formula, case, theory, remark, "infrared intensity lost (per cell, as that of one line of the same height) [km/mol]"
a-SiO2 (4.1 OH/nm²), "loss peak (mostly the O-H stretch of hydrogen-bonded OH bonded to Si) in the infrared difference spectrum (after less before, reacting groups only, field normal to the surface, 20 cm-1 line width) of the step O-H* + (O)2Hf(NEtMe)2* → (O)3Hf(NEtMe)* + HNEtMe (earlier: Hf(NEtMe)4 binds at O-H and loses NEtMe as HNEtMe, then the grafted group loses NEtMe as HNEtMe to another O-H), 1.5 nm² surface cell", r2SCAN+rVV10, "not checked against measurements; one small patch, and a learned potential made the glass; the product may have lower forms", 19
bare Ir(111), "loss peak (mostly the C-H stretch of CH3 bonded to N; the higher in wavenumber of 2 such) in the infrared difference spectrum (after less before, reacting groups only, field normal to the surface, 20 cm-1 line width) of the step SiMe3* → SiMe2* + Me* (earlier: SiMe3(NMe2) dissociates at its bond to NMe2), 1.0 nm² cell", r2SCAN+rVV10, not checked against measurements; the product may have lower forms, 2.1
"NH2/NH-terminated β-Si3N4(0001) (6.0 NH2 nm⁻², 6.0 NH nm⁻²)", "loss peak (mostly the bend of NH bonded to two Si) in the infrared difference spectrum (after less before, reacting groups only, field normal to the surface, 20 cm-1 line width) of the step N-H* + SiCl4 → N-SiCl3* + HCl, 1.5 nm² surface cell", r2SCAN+rVV10, not checked against measurements; the product may have lower forms, 20
bare molybdenum (110) substrate, "loss peak (mostly the symmetric C-H stretch of CH3 bonded to Si) in the infrared difference spectrum (after less before, reacting groups only, field normal to the surface, 20 cm-1 line width) of the step Cl* + SiMe3* → SiMe3Cl (earlier: SiMe3Cl dissociates at its bond to Cl), 1.1 nm² surface cell", r2SCAN+rVV10, not checked against measurements; the product may have lower forms, 8.0
Si(001)-2×1 without spectator adsorbates, "loss peak (mostly the Ge-H stretch of GeH bonded to three Si) in the infrared difference spectrum (after less before, reacting groups only, field normal to the surface, 20 cm-1 line width) of the step Cl* + H* → HCl(g) (at the two atoms of one dimer (Si-Cl and Ge-H)), 2.4 nm² surface cell", r2SCAN+rVV10, not checked against measurements; the product may have lower forms, 16
bare ruthenium (0001) substrate, "loss peak (mostly the scissor of NH2 bonded to two Ru) in the infrared difference spectrum (after less before, reacting groups only, field normal to the surface, 20 cm-1 line width) of the step NH2* → NH* + H* (earlier: NH2 is adsorbed alone), 1.0 nm² surface cell", r2SCAN+rVV10, not checked against measurements; the product may have lower forms, 30